Formula, Symmetry, Method, per-atom electron population of the occupied Ge(4s) states, "Germanium 4s band centre (filled states only, Fermi level at zero) [eV]", per-atom electron population of the occupied Ge(4p) states, "Germanium 4p band centre (filled states only, Fermi level at zero) [eV]"
Y2MnIr3Ge4, P-4m2, r2SCAN, 1.4, -9.56, 2.9, -3.92